r²SCAN predicts that BaPtGeO6 (space group P312, trigonal) has a rms displacement at 298 K (O, c) of 0.097 Å and a rms displacement at 298 K (O, perpendicular to c) of 0.093 Å.
r2SCAN+U predicts that NiHfF6 (space group R-3, rhombohedral) has a rms displacement at 298 K (Ni, c) of 0.080 Å, a rms displacement at 298 K (Ni, perpendicular to c) of 0.085 Å, a rms displacement at 298 K (Hf, c) of 0.076 Å, a rms displacement at 298 K (Hf, perpendicular to c) of 0.082 Å, a rms displacement at 298 K (F, c) of 0.124 Å and a rms displacement at 298 K (F, perpendicular to c) of 0.121 Å.
r²SCAN gives CaSn2O5 (space group Cmcm) a rms displacement at 298 K (O, a) of 0.118 Å, a rms displacement at 298 K (O, b) of 0.078 Å and a rms displacement at 298 K (O, c) of 0.076 Å.
r2SCAN+U predicts that orthorhombic perovskite TbCoO3 has a rms displacement at 298 K (O, a) of 0.069 Å, a rms displacement at 298 K (O, b) of 0.068 Å and a rms displacement at 298 K (O, c) of 0.068 Å.
r²SCAN gives Ba2GeO4 (space group P21/c, monoclinic) a rms displacement at 298 K (Ba, a) of 0.107 Å, a rms displacement at 298 K (Ba, b) of 0.084 Å, a rms displacement at 298 K (Ba, c) of 0.101 Å, a rms displacement at 298 K (Ge, a) of 0.080 Å, a rms displacement at 298 K (Ge, b) of 0.072 Å and a rms displacement at 298 K (Ge, c) of 0.079 Å.
r²SCAN predicts that olivine Fe2GeS4 has a rms displacement at 298 K (Fe, a) of 0.104 Å, a rms displacement at 298 K (Fe, b) of 0.107 Å, a rms displacement at 298 K (Fe, c) of 0.102 Å, a rms displacement at 298 K (Ge, a) of 0.089 Å, a rms displacement at 298 K (Ge, b) of 0.091 Å and a rms displacement at 298 K (Ge, c) of 0.078 Å.
r2SCAN+U predicts that Ga4V2O9 (space group P-3c1, trigonal) has a rms displacement at 298 K (Ga, c) of 0.066 Å, a rms displacement at 298 K (Ga, perpendicular to c) of 0.063 Å, a rms displacement at 298 K (V, c) of 0.059 Å, a rms displacement at 298 K (V, perpendicular to c) of 0.062 Å, a rms displacement at 298 K (O, c) of 0.074 Å and a rms displacement at 298 K (O, perpendicular to c) of 0.071 Å.
r²SCAN predicts that SmZrF7 (space group P21/c, monoclinic) has a rms displacement at 298 K (Sm, a) of 0.075 Å, a rms displacement at 298 K (Sm, b) of 0.078 Å, a rms displacement at 298 K (Sm, c) of 0.079 Å, a rms displacement at 298 K (Zr, a) of 0.079 Å, a rms displacement at 298 K (Zr, b) of 0.081 Å and a rms displacement at 298 K (Zr, c) of 0.076 Å.
r2SCAN+U gives MgMn2O4 (space group Imma) a rms displacement at 298 K (O, a) of 0.070 Å, a rms displacement at 298 K (O, b) of 0.074 Å and a rms displacement at 298 K (O, c) of 0.071 Å.
r²SCAN gives Na2PdF4 (space group P21/c) a rms displacement at 298 K (Na, a) of 0.124 Å, a rms displacement at 298 K (Na, b) of 0.122 Å, a rms displacement at 298 K (Na, c) of 0.140 Å, a rms displacement at 298 K (Pd, a) of 0.107 Å, a rms displacement at 298 K (Pd, b) of 0.092 Å and a rms displacement at 298 K (Pd, c) of 0.102 Å.
r2SCAN+U predicts that Ga2AlVO6 (space group C2/c, monoclinic) has a rms displacement at 298 K (Ga, a) of 0.061 Å, a rms displacement at 298 K (Ga, b) of 0.064 Å, a rms displacement at 298 K (Ga, c) of 0.061 Å, a rms displacement at 298 K (Al, a) of 0.064 Å, a rms displacement at 298 K (Al, b) of 0.062 Å and a rms displacement at 298 K (Al, c) of 0.058 Å.
r²SCAN predicts that EuCuP (space group P63/mmc, hexagonal) has a rms displacement at 298 K (Eu, c) of 0.082 Å, a rms displacement at 298 K (Eu, perpendicular to c) of 0.083 Å, a rms displacement at 298 K (Cu, c) of 0.097 Å, a rms displacement at 298 K (Cu, perpendicular to c) of 0.081 Å, a rms displacement at 298 K (P, c) of 0.101 Å and a rms displacement at 298 K (P, perpendicular to c) of 0.072 Å.
r2SCAN+U predicts that SmMn(SeO3)2Cl (space group P-1) has a rms displacement at 298 K (Se, a) of 0.096 Å, a rms displacement at 298 K (Se, b) of 0.087 Å, a rms displacement at 298 K (Se, c) of 0.099 Å, a rms displacement at 298 K (Cl, a) of 0.118 Å, a rms displacement at 298 K (Cl, b) of 0.119 Å and a rms displacement at 298 K (Cl, c) of 0.116 Å.
r²SCAN gives Ba(ClO3)2·H2O (space group C2/c, monoclinic) a rms displacement at 298 K (Cl, a) of 0.118 Å, a rms displacement at 298 K (Cl, b) of 0.123 Å, a rms displacement at 298 K (Cl, c) of 0.118 Å, a rms displacement at 298 K (O, a) of 0.176 Å, a rms displacement at 298 K (O, b) of 0.157 Å and a rms displacement at 298 K (O, c) of 0.150 Å.
r2SCAN+rVV10 gives GaSe (space group C2/m, monoclinic) a rms displacement at 298 K (Ga, a) of 0.121 Å, a rms displacement at 298 K (Ga, b) of 0.106 Å, a rms displacement at 298 K (Ga, c) of 0.116 Å, a rms displacement at 298 K (Se, a) of 0.119 Å, a rms displacement at 298 K (Se, b) of 0.100 Å and a rms displacement at 298 K (Se, c) of 0.112 Å.
r2SCAN+U predicts that monoclinic NiWO4 has a rms displacement at 298 K (O, a) of 0.074 Å, a rms displacement at 298 K (O, b) of 0.074 Å and a rms displacement at 298 K (O, c) of 0.071 Å.